First-principles data

When the reaction [CH3S]* + MoCl5 → Cl* + [CH3S]MoCl4* at a full inhibitor layer of methanethiol (bound by MeSH → CH3S* + ½ H2; 6.2 per nm²), less one molecule per cell, on TiN(100) (clean surface) (1.78 nm² slab cell, gas phase at 10 Pa) is calculated with transition-state theory on r2SCAN+rVV10 (remark: not checked against measurements; from a constrained structure, not a true saddle; its electronic state is in doubt; the adsorbed precursor is ionized, so this holds only at about one per cell; the top may be a constrained point on the way into the layer; with estimated vibrations), the log10(ν / s⁻¹) of the reaction out of the adsorbed state at 400 °C is 12.2 and the log10 of the rate constant from the adsorbed state in s⁻¹ at 400 °C is 10.7.
We ran transition-state theory on r2SCAN+rVV10 on the reaction [C2H3O2]* + Ru(dmpd)2 → dmpd* + [C2H3O2]Ru(dmpd) (Ru(dmpd)2 = bis(2,4-dimethylpentadienyl)ruthenium) at a full inhibitor layer of acetic acid (bound by AcOH + NH2* → C2H3O2* + NH3; 4.3 per nm²) on amorphous Si3N4 with 4.3 NH2 and 4.3 NH per nm² (1.16 nm² cell, gas at 10 Pa) (remark: not checked against measurements; from a constrained structure, not a true saddle; its edge-sharing tetrahedra may be unusually reactive; one patch of a glass that a learned potential made; the slab has a lower form; with estimated vibrations) and found that its log10(ν / s⁻¹) of the reaction out of the adsorbed state at 250 °C is 12.9 and its log10 of the rate constant from the adsorbed state in s⁻¹ at 250 °C is -40.9.
When the reaction O-[C4H12NSi]* + HfCl4 → O-HfCl3* + [C4H12NSi]Cl* at a full inhibitor layer of bis(dimethylamino)dimethylsilane (bound by SiMe2(NMe2)2 + H* → SiC4H12N* + C2H7N; 2.0 per nm²), less one molecule per cell, on amorphous TiO₂ with 4.1 OH per 100 Å² of surface (1.46 nm² slab cell, gas phase at 10 Pa) is calculated with transition-state theory on r2SCAN+rVV10 (remark: not checked against measurements; a higher saddle may lie on the way; one patch of a glass that a learned potential made; with estimated vibrations), the log10(ν / s⁻¹) of the reaction out of the adsorbed state at 250 °C is 13.1 and the log10 of the rate constant from the adsorbed state in s⁻¹ at 250 °C is -1.2.
We ran transition-state theory on r2SCAN+rVV10 on the reaction Si(nBu)(OH)3 → Si(nBu)(OH)2* + OH* (Si(nBu)(OH)3 = butyltrihydroxysilane) on bare Cu(111) surface (0.88 nm² slab cell, gas phase at 10 Pa) (remark: this method missed its lab check on sticking probabilities; crowded by its periodic images; with estimated vibrations) and found that its log10(ν / s⁻¹) of the reaction out of the adsorbed state at 250 °C is 12.4 and its log10 of the rate constant from the adsorbed state in s⁻¹ at 250 °C is 1.2.
When the reaction HBpin → C6H12BO2* + H* (by C-H scission; HBpin = pinacolborane) on bare Mo(110) (1.12 nm² cell, gas at 10 Pa) is calculated with transition-state theory on r2SCAN+rVV10 (remark: this method missed its lab check on sticking probabilities; with estimated vibrations), the log10(ν / s⁻¹) of the reaction out of the adsorbed state at 250 °C is 13.4 and the log10 of the rate constant from the adsorbed state in s⁻¹ at 250 °C is 7.5.
We ran transition-state theory on r2SCAN+rVV10 on the reaction MoCl5 → MoCl4* + Cl* at a full inhibitor layer of butanethiol (bound by BuSH + OH* → C4H9S* + H2O; 4.1 per nm²), less one molecule per cell, on model native oxide of W: a-WO₃, 4.1 OH nm⁻² (1.46 nm² slab cell, gas phase at 10 Pa) (remark: not checked against measurements; from a constrained structure, not a true saddle; one patch of a glass that a learned potential made; with estimated vibrations) and found that its log10(ν / s⁻¹) of the reaction out of the adsorbed state at 400 °C is 13.2 and its log10 of the rate constant from the adsorbed state in s⁻¹ at 400 °C is 1.6.
We ran transition-state theory on r2SCAN+rVV10 on the reaction Mo(NMe2)4 → Mo(NMe2)3* + NMe2* (Mo(NMe2)4 = tetrakis(dimethylamido)molybdenum) at a full inhibitor layer of aniline (bound by aniline → C6H6N* + ½ H2; 2.0 per nm²) on bare W(110) (1.48 nm² cell, gas at 10 Pa) (remark: not checked against measurements; its electronic state is in doubt; with estimated vibrations) and found that its log10(ν / s⁻¹) of the reaction out of the adsorbed state at 250 °C is 8.6 and its log10 of the rate constant from the adsorbed state in s⁻¹ at 250 °C is -8.8.
When the reaction [C5H7O2]* + Hf(NMe2)4 → NMe2* + [C5H7O2]Hf(NMe2)3* (Hf(NMe2)4 = tetrakis(dimethylamido)hafnium) at a full inhibitor layer of acetylacetone (enol) (bound by Hacac → C5H7O2* + H*; 2.6 per nm²) on bare C54 TiSi₂(001) surface (1.57 nm² slab cell, gas phase at 10 Pa) is calculated with transition-state theory on r2SCAN+rVV10 (remark: not checked against measurements; from a constrained structure, not a true saddle; the slab has a lower form; with estimated vibrations), the log10(ν / s⁻¹) of the reaction out of the adsorbed state at 250 °C is 8.1 and the log10 of the rate constant from the adsorbed state in s⁻¹ at 250 °C is -9.9.
When the reaction [CHO2]* + MoCl5 → Cl* + [CHO2]MoCl4* at a full inhibitor layer of HCOOH (bound by HCOOH + OH* → CHO2* + H2O; 4.5 per nm²), less one molecule per cell, on amorphous Al2O3 with 7.2 OH per nm² (1.11 nm² cell, gas at 10 Pa) is calculated with transition-state theory on r2SCAN+rVV10 (remark: not checked against measurements; one patch of a glass that a learned potential made; the slab has a lower form; with estimated vibrations), the log10(ν / s⁻¹) of the reaction out of the adsorbed state at 400 °C is 13.2 and the log10 of the rate constant from the adsorbed state in s⁻¹ at 400 °C is 1.4.
When the reaction [C4H4S]* + Ru(tmm)(CO)3 → [C4H4S]Ru(tmm)(CO)2* + CO (Ru(tmm)(CO)3 = tricarbonyl(trimethylenemethane)ruthenium) at a full inhibitor layer of thiophene (bound by thiophene → C4H4S*; 2.5 per nm²) on bare Ru(0001) surface (1.57 nm² slab cell, gas phase at 10 Pa) is calculated with transition-state theory on r2SCAN+rVV10 (remark: not checked against measurements; an unconfirmed saddle; with estimated vibrations), the log10(ν / s⁻¹) of the reaction out of the adsorbed state at 250 °C is 12.5 and the log10 of the rate constant from the adsorbed state in s⁻¹ at 250 °C is 7.3.
We ran transition-state theory on r2SCAN+rVV10 on the reaction O-H* + Hf(NMe2)4 → O-Hf(NMe2)3* + HNMe2 (Hf(NMe2)4 = tetrakis(dimethylamido)hafnium) at a full inhibitor layer of butylphosphonic acid (bound by BuPO3H2 + OH* → PC4H10O3* + H2O; 3.3 per nm²) on amorphous HfO₂ with 6.7 OH per 100 Å² of surface (1.19 nm² slab cell, gas phase at 10 Pa) (remark: not checked against measurements; from a constrained structure, not a true saddle; one patch of a glass that a learned potential made; with estimated vibrations) and found that its log10(ν / s⁻¹) of the reaction out of the adsorbed state at 250 °C is 9.9 and its log10 of the rate constant from the adsorbed state in s⁻¹ at 250 °C is -11.2.
We ran transition-state theory on r2SCAN+rVV10 on the reaction O-[C3H9Si]* + Hf(MeCp)2Me2 → O-Hf(MeCp)2Me* + [C3H9Si]Me (Hf(MeCp)2Me2 = dimethylbis(methylcyclopentadienyl)hafnium) at a full inhibitor layer of (dimethylamino)trimethylsilane (bound by SiMe3(NMe2) + H* → SiC3H9* + C2H7N; 2.8 per nm²) on amorphous SiO₂ with 4.1 OH per 100 Å² of surface (1.45 nm² slab cell, gas phase at 10 Pa) (remark: not checked against measurements; a higher saddle may lie on the way; one patch of a glass that a learned potential made; the slab has a lower form; with estimated vibrations) and found that its log10(ν / s⁻¹) of the reaction out of the adsorbed state at 250 °C is 12.2 and its log10 of the rate constant from the adsorbed state in s⁻¹ at 250 °C is -18.1.
When the reaction pyridine → C5H4N* + H* (by C-H scission) on non-crystalline RuO₂ skin on Ru(0001) carrying 3.8 OH groups per nm² (native oxide of ruthenium, modelled) (1.57 nm² slab cell, gas phase at 10 Pa) is calculated with transition-state theory on r2SCAN+rVV10 (remark: this method missed its lab check on sticking probabilities; includes a rearrangement of the surface; one patch of a glass that a learned potential made; with estimated vibrations), the log10(ν / s⁻¹) of the reaction out of the adsorbed state at 250 °C is 12.4 and the log10 of the rate constant from the adsorbed state in s⁻¹ at 250 °C is -2.1.
We ran transition-state theory on r2SCAN+rVV10 on the reaction EtOH → OEt* + H* (by O-H scission; EtOH = ethanol) on amorphous Ta₂O₅ with 4.7 OH per 100 Å² of surface (1.27 nm² slab cell, gas phase at 10 Pa) (remark: this method missed its lab check on sticking probabilities; a lower path may exist; one patch of a glass that a learned potential made; the slab has a lower form; with estimated vibrations) and found that its log10(ν / s⁻¹) of the reaction out of the adsorbed state at 250 °C is 12.5 and its log10 of the rate constant from the adsorbed state in s⁻¹ at 250 °C is 6.5.
We ran transition-state theory on r2SCAN+rVV10 on the reaction AcOH → OAc* + H* (by O-H scission; AcOH = acetic acid) on amorphous MoO₃ with 4.1 × 10¹⁴ OH/cm² (model of Mo native oxide) (1.46 nm² slab cell, gas phase at 10 Pa) (remark: this method missed its lab check on sticking probabilities; a lower path may exist; one patch of a glass that a learned potential made; with estimated vibrations) and found that its log10(ν / s⁻¹) of the reaction out of the adsorbed state at 250 °C is 12.2 and its log10 of the rate constant from the adsorbed state in s⁻¹ at 250 °C is 6.4.
We ran transition-state theory on r2SCAN+rVV10 on the reaction [C5H14NSi]* + HfCl4 → Cl* + [C5H14NSi]HfCl3* at a full inhibitor layer of (dimethylamino)trimethylsilane (bound by SiMe3(NMe2) → SiC5H14N* + ½ H2; 0.9 per nm²) on NiSi(010) without adsorbates, in the Pnma convention that takes b as the shortest axis (1.13 nm² slab cell, gas phase at 10 Pa) (remark: not checked against measurements; the slab has a lower form; with estimated vibrations) and found that its log10(ν / s⁻¹) of the reaction out of the adsorbed state at 250 °C is 13.1 and its log10 of the rate constant from the adsorbed state in s⁻¹ at 250 °C is -11.8.
We ran transition-state theory on r2SCAN+rVV10 on the reaction [C4H9S]* + Hf(NMe2)4 → NMe2* + [C4H9S]Hf(NMe2)3 (Hf(NMe2)4 = tetrakis(dimethylamido)hafnium) at a full inhibitor layer of butanethiol (bound by BuSH → C4H9S* + ½ H2; 6.1 per nm²), less one molecule per cell, on bare Co(0001) surface (1.47 nm² slab cell, gas phase at 10 Pa) (remark: not checked against measurements; an inhibitor lifts off the surface, over an unknown barrier; from a constrained structure, not a true saddle; with estimated vibrations) and found that its log10(ν / s⁻¹) of the reaction out of the adsorbed state at 250 °C is 9.9 and its log10 of the rate constant from the adsorbed state in s⁻¹ at 250 °C is -27.3.
We ran transition-state theory on r2SCAN+rVV10 on the reaction RuCpEt(CO)2 → C9H9O2Ru* + H* (by C-H scission; RuCpEt(CO)2 = dicarbonyl(cyclopentadienyl)(ethyl)ruthenium) on Cu₂O(100) with 5.6 bridging OH/nm² (model of native copper oxide) (1.43 nm² slab cell, gas phase at 10 Pa) (remark: this method missed its lab check on sticking probabilities; with estimated vibrations) and found that its log10(ν / s⁻¹) of the reaction out of the adsorbed state at 250 °C is 12.9 and its log10 of the rate constant from the adsorbed state in s⁻¹ at 250 °C is -0.1.